SnYbZn (space group No. 186), (10-10) slab, 8.0 Å film
functional: r2SCAN
workfunction: 4.43 eV